## orthorhombic PdSeS in Pca2_1, No. 29, P_S, P doping level: 12.5%
rev-vdW-DF2 results
remark: doubtful
ΔV/V (per-atom volumes): -4.306 %